Computed values

| Crystal | Space group | System | Theory | Remark | Result |
|---|---|---|---|---|---|
| gaseous SeF6 | - | name: selenium hexafluoride | PBE0-D3(BJ)//ωB97X-D3(BJ) | not checked against measurements | IE_v 15.10 eV; adiabatic ionization energy (AIE) with the cation as a loose complex of fragments 14.21 eV; electron affinity (vertical) 1.67 eV; vertical detachment energy (VDE) of the anion 4.60 eV |
| Cu | Fm-3m | in tension along [110], other stresses relaxed | r2SCAN | - | strain energy at 1% tensile strain 0.6 meV atom⁻¹; strain energy at 2.5% tensile strain 3.2 meV atom⁻¹; strain energy at 5% tensile strain 10.5 meV atom⁻¹; strain energy at 6.2% tensile strain 14.8 meV atom⁻¹; strain energy at 7.5% tensile strain 19.4 meV atom⁻¹; strain energy at 8.8% tensile strain 23.9 meV atom⁻¹ |
| cyclo[CH(SiI$_2$)CHCHCHCH]_ads → Cp_ads + SiI$_2$_ads on PtSi(011) (Si termination, b < a < c) | - | - | optB88-vdW//rev-vdW-DF2 | the same calculation in rev-vdW-DF2 missed its lab check | transition-state energy relative to the adsorbed reactant 1.21 eV |
| bare m-ZrO$_2$($\bar{1}$11) surface | - | reacted SiH2I2 (split into H2ISi (on O and Zr) and I (on Zr)), θ = 0.75 nm⁻² | r2SCAN on r2SCAN+rVV10 geometries | other products may be lower | vacuum-level shift upon adsorption (vs. the adsorbate-free surface) 0.17 eV |
| H_i in a-In-Ga-Zn-O (In:Ga:Zn = 3:2:1) | - | Fermi level at the conduction band edge, relative to ½H$_2$ | DD-PBE0 | a learned potential made the glass; not checked against measurements | sample-to-sample standard deviation of the lowest-energy-site formation energy, charge state +1 0.15 eV; standard deviation among samples of the energy of formation at the energetically most favourable site for charge -1, considering only hydridic H at charge -1 0.21 eV |
| reaction Si(CH3)(N(C(CH3)(NCH3))(CH3))* → SiN(C(CH3)(NCH3))(CH3)* + CH3* on Co(0001) | - | - | rev-vdW-DF2 | not checked against measurements | energy change of the surface reaction, each species adsorbed on its own 0.43 eV |
| aq. HO$_2$⁻ oxidation of GeH(SiH$_3$)F-SiH$_3$ (Ge-Si bond, cluster model for SiGe) | - | with 3 extra water molecules treated explicitly, 1 mol L⁻¹ etchant, oxidation via a multistep mechanism | PBE0-D3(BJ)/SMD//B3LYP-D4 | this method missed its lab check; ωB97M-V's barriers for Ge and SiGe are far above those from measured etch rates | Gibbs free energy barrier at 25 °C (largest rise from the reactants or any preceding minimum, including off-path minima) 36.1 kJ/mol; per-bond log10 TST rate (rate in s⁻¹) for 1 M etchant at T = 25 °C 6.5 |
| diamond (carbon) | - | substitutional La dopant | r2SCAN | - | closest lanthanum–carbon distance, charge state +2 1.92 angstrom; magnitude of the La displacement from its lattice site for defect charge +2 0.30 angstrom; closest lanthanum–carbon distance, charge state +1 1.88 angstrom; magnitude of the La displacement from its lattice site for defect charge +1 0.34 angstrom; closest lanthanum–carbon distance, charge state 0 1.93 angstrom; magnitude of the La displacement from its lattice site for defect charge 0 0.23 angstrom |
| Si(111), with one H on each top Si atom | - | etch step (*Si)GeCl3 + H(g) → *Si• + GeHCl3(g) (H• breaking the last Ge-Si back bond, from the Ge side), 1.15 nm² cell | r2SCAN+rVV10 | - | zero-point energy correction to the pre-reaction adsorption energy 0.02 eV; ΔE$_{ZPE}$ for the reaction, from isolated reactants to isolated products 0.19 eV |
| a free-standing (110) film of 6 cation layers cut from tetragonal (P42/nmc) HfO2 | - | indexed on a 3.6 × 3.6 × 5.2 Å cell, at +1.5% biaxial strain, bare, held to its symmetry | LDA on r2SCAN+rVV10 geometries | not checked against measurements; keeps its phase only while its symmetry is held | surface formation energy (mean of both faces, relative to the equally strained crystal) 2.33 J m-2; ΔE vs. unstrained bulk m-phase (P21/c) 809.9 meV per cation; magnitude of the vacuum-level offset between the two faces 0.00 eV |
| wurtzite zinc(II) oxide | #186 | pair made of a vacant Zn site and H at an interstitial site, charge 0, spin 1/2, about C1 symmetry, nucleus: Zn with 4 O at 1.94 to 2.00 Å, 2.0 Å from the atom with the most spin, the lower in isotropic coupling's size of 2 such | HSE06 | the isotropic part lacks core polarization | isotropic part of the zinc-67 hyperfine coupling -17.9 MHz; axial component (A∥ − A$_{iso}$)/2 of the ⁶⁷Zn hyperfine tensor -1.66 MHz |
| Fe-doped orthorhombic Pbcn HfO$_2$ with 18.8% of cation sites doped and charge-compensating O vacancies on 4.69% of O sites | - | zero pressure, one Hf$_{26}$Fe$_6$O$_{61}$ SQS | HSE06 on r2SCAN+rVV10 geometries | not checked against measurements | E − E_Pca2_1 -17.3 meV per formula unit |
| tetragonal (P42/nmc) Hf0.5Zr0.5O2 with Ga on 12.5% of the cation sites and compensating vacancies on 3.12% of the O sites | - | clamped to the polar phase's (111) plane at +2% biaxial strain, in its own lowest orientation, one quasi-random Hf14Zr14Ga4O62 cell | r2SCAN+rVV10 | the tetragonal cell is distorted, and is tetragonal only on average | mean Born dynamical charge of Ga 3.32 e; mean Born dynamical charge of Hf 5.14 e; mean Born dynamical charge of Zr 5.28 e; mean Born dynamical charge of O -2.57 e |
| gaseous InMe(dmae) | - | name: (2-dimethylaminoethoxo)(methyl)indium | ωB97M-V//ωB97X-D3(BJ) | - | In 5s character of the excess-electron orbital in the relaxed anion 33 %; In 5p character of the excess-electron orbital in the relaxed anion 31 %; C 2p character of the excess-electron orbital in the relaxed anion 21 %; O 2p character of the excess-electron orbital in the relaxed anion 4 %; proportion of the additional electron's orbital in the relaxed negative ion not described by the free atoms' occupied shells 4 %; root-mean-square radius of the excess electron's orbital at the optimized anion geometry 2.2 angstrom |
| bare Ru(0001) | - | HfCl4 adsorbed on a full inhibitor layer of trimethoxy(propyl)silane (bound by Si(nPr)(OMe)3 → SiC6H15O3* + ½ H2; 1.9 per nm²), less one molecule per cell,, 1.57 nm² cell | transition-state theory on optB88-vdW//r2SCAN+rVV10 | not checked against measurements; with estimated vibrations | Arrhenius activation energy E$_a$,des for desorption of the intact molecule, T = 250 °C 2.77 eV; decadic logarithm of the molecular desorption rate constant in s⁻¹ at 150 °C -15.5; decadic logarithm of the molecular desorption rate constant in s⁻¹ at 250 °C -9.1; decadic logarithm of the molecular desorption rate constant in s⁻¹ at 350 °C -4.8 |
| Ni2TaAl | Fm-3m | r2SCAN structure | PBEsol | the lattice has imaginary phonons at 295 K in one or more functionals | ρλ at constant λ 12.0 ×10⁻¹⁶ Ω m² |